{"formula": "trigonal In2ZnSnO4", "sg": "P-3m1, No. 164", "xc": "PBEsol", "calculated E_g [eV]": 0.00}
{"formula": "monoclinic Ti2NbMoO8", "sg": "Pm, No. 6", "xc": "PET-OMat-S (machine-learned potential)", "remark": "without LO-TO splitting", "highest-frequency Γ mode without LO–TO splitting [1/cm]": 767}
{"formula": "HfZr3Nb2N6", "sg": "P3m1", "case": "-0.5% biaxial strain in the (0001) plane", "xc": "PBEsol", "strain perpendicular to the (0001) plane [%]": 0.450}
{"formula": "hexagonal CaS", "sg": "P63/mmc, No. 194", "xc": "PBE", "lowest optical phonon frequency at Γ (imaginary shown as negative) [1/cm]": 119.9, "mean electronic dielectric constant ε_∞": 3.999, "n_avg (long-wavelength limit, mean over directions)": 2.000, "double refraction (n_e − n_o)": 0.156}
{"formula": "orthorhombic PbTaNb2O6", "sg": "Amm2, No. 38", "xc": "MS2", "remark": "doubtful", "D(E) averaged from about 0.2 eV below to about 0.2 eV above E_F [states/eV per atom]": 0.316}
{"formula": "tetragonal ordered Rb2K0.5Na0.5AuO", "sg": "P4/mmm, No. 123", "case": "(001) in-plane biaxial strain of -4.5%", "xc": "PBEsol", "V/N [Å3/atom]": 27.5}
{"formula": "HfTaN2", "sg": "P-3m1", "xc": "PET-OMat-S (machine-learned potential)", "lowest optical phonon frequency at Γ (imaginary shown as negative) [1/cm]": 105.1}
{"formula": "tetragonal Co15Al4", "sg": "P4/mmm, No. 123", "case": "(001) biaxial strain, ε_∥ = -3%, ε_⊥ = 0", "xc": "SevenNet-l3i5 (machine-learned potential)", "strain energy per atom [meV atom⁻¹]": 23.44, "mean biaxial stress (tension positive) [GPa]": -11.43}
{"formula": "orthorhombic AgBiNb2O6", "sg": "Pmm2, No. 25", "xc": "PBEsol", "calculated minimum direct energy gap [eV]": 0.367}
{"formula": "La4LuSc3O12", "sg": "P-1", "case": "-1% uniaxial strain along [001]", "xc": "r2SCAN", "a-axis lattice constant [Å]": 5.732, "b-axis lattice constant [Å]": 5.882, "lattice constant c [Å]": 8.101, "volumetric mass density [g/cc]": 6.429, "average nearest-neighbour interatomic distance [Å]": 2.164, "shortest La–neighbor distance in the first coordination shell [Å]": 2.370}
{"formula": "L10 NiZn", "case": "[110] axis strained uniaxially by -0.5%", "xc": "PBE", "D(E) averaged from about 0.2 eV below to about 0.2 eV above E_F [states/eV per atom]": 0.315, "strain energy per atom [meV atom⁻¹]": 0.111, "applied uniaxial stress (σ > 0 for tension) [GPa]": -0.495}
{"formula": "β-NaS", "case": "(0001) in-plane biaxial strain of +3%", "xc": "PBEsol", "remark": "doubtful", "orientationally averaged effective hole mass (harmonic average) [m_0]": 0.950}
{"formula": "corundum-type Mg4Ta2O9", "xc": "PBEsol", "static relative permittivity": 12.2, "experiment": "static permittivity = 10 (ceramic, microwave frequency)"}
{"formula": "cubic ZrN", "xc": "rev-vdW-DF2", "D(E) averaged from about 0.2 eV below to about 0.2 eV above E_F [states/eV per atom]": 0.332, "⟨v_F⟩ [10⁵ m/s]": 10.26}
{"formula": "rhombohedral YAlN2", "sg": "R-3m, No. 166", "xc": "PBEsol", "CBM effective mass [m_0]": 0.31}
{"formula": "hexagonal InB5N6", "sg": "P-62m, No. 189", "xc": "LDA", "calculated E_g [eV]": 3.07}
{"formula": "trigonal TaW2Mo2C5", "sg": "P3m1, No. 156", "case": "P3m1-type order, 7% pairs of dissimilar atoms", "xc": "PET-OMat-S (machine-learned potential)", "V/N [Å3/atom]": 10.7}
{"formula": "rhombohedral Ga2CS", "sg": "R3m, No. 160", "xc": "r2SCAN+D3(BJ)", "orientationally averaged effective hole mass (harmonic average) [m_0]": 0.307}
{"formula": "orthorhombic AlB3N3Sb", "sg": "Pmm2, No. 25", "xc": "PBE+D3(BJ)", "remark": "doubtful", "D(E) averaged from about 0.2 eV below to about 0.2 eV above E_F [states/eV per atom]": 0.201}
{"formula": "orthorhombic ordered In0.75Ga0.25Te0.875S0.125", "sg": "Amm2, No. 38", "case": "[100] axis strained uniaxially by -2%", "xc": "r2SCAN", "strain energy per atom [meV atom⁻¹]": 2.285, "applied uniaxial stress (σ > 0 for tension) [GPa]": -1.145}
{"formula": "NbRu", "sg": "P4/mmm", "xc": "revPBE+SOC", "calculated E_g [eV]": 0.00}
{"formula": "alpha-Si3N4", "case": "(0001) in-plane biaxial strain of -0.5%", "xc": "PBE+D3(BJ)", "orientationally averaged effective hole mass (harmonic average) [m_0]": 1.472}
{"formula": "rhombohedral FeNiSi4", "sg": "R-3m, No. 166", "xc": "r2SCAN", "D(E) averaged from about 0.2 eV below to about 0.2 eV above E_F [states/eV per atom]": 0.388}
{"formula": "hexagonal NbWS4", "sg": "P-6m2, No. 187", "xc": "r2SCAN", "D(E) averaged from about 0.2 eV below to about 0.2 eV above E_F [states/eV per atom]": 0.407}